{"formula": "AgCu3N4C4O4", "sg": "#2", "xc": "HSE06+D3(BJ)", "remark": "doubtful: it includes the strain energy of another functional's geometry", "alloy formation enthalpy from the Cmcm parent compounds AgNCO and CuNCO [meV per atom]": 0.166}